r2SCAN+rVV10 on r2SCAN geometries predicts that an extra Cu atom in amorphous SiO2 with one OH group to six Si (charge -1, Fermi level at mid-gap, mean over cells' lowest sites) (remark: not checked against measurements; the glass is a bond-switching model) has a dissolution energy relative to bulk Cu of 3.27 eV and a solution energy with a gas-phase Cu atom as reference of -0.86 eV.

rev-vdW-DF2 predicts that Al(hfac)(CH3) adsorbed on Rh(211) (hfac: hexafluoroacetylacetonate) has a maximum C-F bond length within the adsorbate of 1.37 Å.

RPBE predicts that diffusion of the Al vacancy along the Σ7 (321)[-111] symmetric tilt grain boundary in CsCl-type RuAl (remark: not checked against measurements; not relaxed in its magnetic state) has a lowest-direction migration energy relative to bulk of 0.00 eV and a migration barrier in the easiest direction minus the bulk's, plus the segregation energy of -1.42 eV.

ωB97M-V without VV10//ωB97X-D3(BJ) gives gaseous HfF(NH3) (name: amminefluorohafnium) a permanent dipole moment (PDM) of 6.97 D.